We ran WC on WO3 (space group Pm-3m) (+1.6% uniaxial strain along [001], other dimensions held) and found that its lowest optical-branch frequency at the BZ center (negative for an imaginary mode) is -328.7 cm^-1. We ran r2SCAN+rVV10 on WMoS2Te2 (space group P-6m2) (at 4 GPa) and found that its lowest optical-branch frequency at the BZ center (negative for an imaginary mode) is 35.18 cm^-1. When lithium zinc thiophosphate (LiZnPS₄) (space group I4̄, no. 82) (at p = 0.5 GPa) is calculated with DFT (PBE), the lowest optical-branch frequency at the BZ center (negative for an imaginary mode) is 81.99 cm^-1, the ε∞ (isotropic average) is 4.852, the static refractive index n(0) averaged over directions is 2.203 and the extraordinary minus ordinary refractive index is 0.031. When Fe4Ni (space group I4/mmm) is calculated with PET-OMat-S (machine-learned potential), the lowest optical-branch frequency at the BZ center (negative for an imaginary mode) is 88.79 cm^-1. We ran DFT (PBE) on BaSrTiSnO₆ (space group Pmmm, no. 47) (at p = 5 GPa) and found that its lowest optical-branch frequency at the BZ center (negative for an imaginary mode) is -216.7 cm^-1. When LaIn₂N₃ (space group P3̄m1, no. 164) is calculated with DFT (PBEsol), the lowest optical-branch frequency at the BZ center (negative for an imaginary mode) is 71.94 cm^-1. We ran r2SCAN meta-GGA on ordered Ta₀.₅Nb₀.₅P (space group Imm2, no. 44) (biaxially strained by +1.2% in the (010) plane) and found that its lowest optical-branch frequency at the BZ center (negative for an imaginary mode) is 156.8 cm^-1. We ran EAM (force field) on L10 NiPt (space group P4/mmm, no. 123) and found that its lowest optical-branch frequency at the BZ center (negative for an imaginary mode) is 166.8 cm^-1.